[HSE06] K2CuAsS4 in I-4: theoretical E_g^dir = 2.57 eV, theoretical band-gap energy (incl. SOC) = 2.56 eV, density ρ = 2.85 g/cm³, signed distance to the hull of all other phases (positive above) = 11 meV/atom
[r²SCAN] SrPtGe2Si2O10 in P-421c, tetragonal, (101)-oriented surface (remark: perhaps lowered by a distortion): E_surf = 1.50 J/m^2
[PBEsol] Ti2TcAl in Pmma: bulk modulus K = 164 GPa
[r²SCAN] Heusler Pd2ZrAl: magnetization M = 0.00 μB/atom
[a search for surface states (r2SCAN)] InAl2As3 in Cmc21, orthorhombic, face: (1 0 0): theoretical band gap at the surface = 1.63 eV
[r²SCAN] WAl12 in Im-3, cubic: density ρ = 3.93 g/cm³, signed distance to the hull of all other phases (positive above) = 17 meV/atom, cohesive energy per atom = 3.99 eV per atom, density of states at the Fermi level = 0.27 per eV per atom; vs observed: density 3.869 g/cm³ (X-ray)
[r2SCAN+rVV10] MgNb3S6 in P63/mcm, hexagonal: mean atomic volume = 18.6 Å^3/atom
[r²SCAN] Rb2MgZn2Si2H12 in R-3m, rhombohedral: bulk modulus K = 10 GPa
[derived from HSE06, and from the study of self-trapping (r2SCAN, with the carrier's self-interaction removed), with any spin-orbit correction] Cs8(NO2)(N3)7 in Pmm2, orthorhombic: theoretical E_g (incl. any SOC shift) − STH level depth = 1.34 eV
[r²SCAN] Mo2AlB2 in P4/mbm, (301) surface: workfunction = 4.34 eV
[r²SCAN] La2CdAs2P2 in P-1: mean atomic volume = 25.4 Å^3/atom
[r²SCAN] MgCrZr2N4 in I-4m2, tetragonal: maximum local magnetic moment = 2.65 Bohr magnetons, spontaneous magnetization = 0.37 T, abs((N_↑ − N_↓)/(N_↑ + N_↓)) at E_F = 10 %, energy of the lowest non-ferromagnetic order relative to the ferromagnetic state = 58 meV per magnetic atom